DFT results

Compound & System & Functional & Remark & Result \\
\hline
Σ59 (553)[1-10] symmetric tilt grain boundary in rock-salt TaC & - & PBEsol & not checked against measurements & work of separation 5.77 J/m² \\
Σ73 (981)[-111] symmetric tilt grain boundary in fcc Ir & - & r2SCAN & not checked against measurements; a lower structure may exist & work of separation 4.82 J/m² \\
bcc-Mo(110)/O/fcc-Cu(111) heterostructure with oxygen at an areal density of 15.5 atoms/nm² & bottom-to-top order, 11:14 surface-cell match, maximum strain 1.7%, 4° twist between close-packed rows of successive crystals & RPBE & the same calculation in r2SCAN missed its lab check; an idealized interface; the parted faces rebuild & work of separation (at the weakest cut) 0.45 J/m² \\
(20-23) twinning boundary in the WC-type phase of WC & - & r2SCAN & not checked against measurements & work of separation 5.58 J/m² \\
Σ29 (520)[001] symmetric tilt grain boundary in bcc W & - & PBEsol & not checked against measurements & work of separation 5.49 J/m² \\
CsCl-type RuSi(110)/6.7 F atoms per nm²/CsCl-type RuSi(110) junction & bottom-to-top order, close-packed directions parallel & PBEsol & the same calculation in r2SCAN missed its lab check; an idealized interface; the parted faces rebuild; a lower structure may exist & work of separation (at the weakest cut) 2.10 J/m² \\
Σ65 (810)[001] symmetric tilt grain boundary in diamond-cubic Si & - & PBEsol & not checked against measurements & work of separation 2.47 J/m² \\
the Σ3 (552)/(112)[1-10] asymmetric tilt grain boundary in fcc Al & - & PBEsol & not checked against measurements & work of separation 2.04 J/m² \\
hcp-Ru symmetric tilt GB, GB plane (11-22), tilt axis [1-100] & - & RPBE & not checked against measurements & work of separation 5.13 J/m² \\
Σ11 (332)[1-10] symmetric tilt grain boundary in rock-salt TiN & - & r2SCAN & not checked against measurements & work of separation 3.48 J/m² \\
the Σ5 (110)/(7-10)[001] asymmetric tilt grain boundary in bcc Mo & - & r2SCAN & not checked against measurements & work of separation 4.26 J/m² \\
the (113)[1-10] symmetric tilt grain boundary in C11b WSi2 & - & RPBE & not checked against measurements & work of separation 2.84 J/m² \\
hcp-Ti symmetric tilt GB, GB plane (10-14), tilt axis [1-210] & - & PBEsol & not checked against measurements; the work of separation may be too high; may not be converged; may depend on the cell's size & work of separation 3.94 J/m² \\
Σ49 (853)[-111] symmetric tilt grain boundary in bcc Ta & - & r2SCAN & not checked against measurements & work of separation 4.59 J/m² \\
the Σ17 (410)[001] symmetric tilt grain boundary in fluorite NiSi2 & - & PBEsol & not checked against measurements; a lower structure may exist & work of separation 2.12 J/m² \\
(212) twin boundary in rutile TiO2 & - & HSE06 & not checked against measurements; may depend on the cell's size & work of separation 1.21 J/m² \\
Σ53 (720)[001] symmetric tilt grain boundary in fcc Cu & - & PBEsol & not checked against measurements & work of separation 2.93 J/m² \\
CsCl-type NiAl(110)/3.4 C atoms per nm²/CsCl-type NiAl(110) junction & bottom-to-top order, close-packed directions parallel & RPBE & the same calculation in r2SCAN missed its lab check; an idealized interface & work of separation (at the weakest cut) 2.56 J/m² \\
(212) twin boundary in NiSi of MnP structure type & - & RPBE & not checked against measurements & work of separation 2.25 J/m² \\
Σ51 (551)[1-10] symmetric tilt grain boundary in diamond-cubic Ge & - & HSE06 & not checked against measurements & work of separation 2.01 J/m² \\
the CsCl-type RuAl(110) / 7.9 O atoms per nm² / CsCl-type RuAl(110) junction & listed from the bottom up, close-packed rows parallel & RPBE & the same calculation in r2SCAN missed its lab check; an idealized interface; the parted faces rebuild & work of separation (at the weakest cut) 2.62 J/m² \\
the (122) twin boundary in C54 TiSi2 & with a the shortest axis and c the longest & PBEsol & not checked against measurements & work of separation 3.06 J/m² \\
Σ3 (112)[1-10] symmetric tilt grain boundary in rock-salt HfN & - & PBEsol & not checked against measurements & work of separation 3.46 J/m² \\
(101)[010] symmetric tilt grain boundary in θ-CuAl2 & - & PBEsol & not checked against measurements; a lower structure may exist & work of separation 2.41 J/m² \\
hcp Ru(0001) / 7.3 C atoms per nm² / CsCl-type NiAl(110) junction & bottom-up layer order, 13:7 surface-cell ratio, up to 1.1% applied strain, close-packed rows parallel & RPBE & the same calculation in r2SCAN missed its lab check; an idealized interface; the parted faces rebuild; a lower structure may exist & work of separation (at the weakest cut) 2.86 J/m² \\
Σ11(332)[1-10] symmetric tilt GB in fcc Ag & - & PBEsol & not checked against measurements & work of separation 1.67 J/m² \\
Σ9 (221)[1-10] symmetric tilt boundary in fcc Rh & - & PBEsol & not checked against measurements & work of separation 4.14 J/m² \\
D022 Al3Nb(112) / 2.4 O atoms per nm² / D022 Al3Nb(112) junction & aligned leads with parallel close-packed rows, layers given bottom to top & RPBE & the same calculation in r2SCAN missed its lab check; an idealized interface & work of separation (at the weakest cut) 2.22 J/m² \\
twin boundary with (213) boundary plane in MoSi2 (C11b structure) & - & RPBE & not checked against measurements & work of separation 3.45 J/m² \\
Σ3 (10-10) twin boundary in corundum Al2O3 & - & r2SCAN & not checked against measurements & work of separation 4.50 J/m² \\
Σ13 (320)[001] symmetric tilt grain boundary in rock-salt MgO & - & r2SCAN & not checked against measurements & work of separation 1.60 J/m² \\
the Σ25 (430)[001] symmetric tilt grain boundary in fluorite CoSi2 & - & r2SCAN & not checked against measurements; may include another fault beside the boundary; a lower structure may exist; may depend on the cell's size & work of separation 3.01 J/m² \\